{"compound": "diffusion of the interstitial N along the Σ3 (111)[1-10] symmetric tilt grain boundary in CsCl-type IrAl", "method": "RPBE", "remark": "not checked against measurements", "segregation energy from the same defect in bulk IrAl (negative if bound) [eV]": -1.99}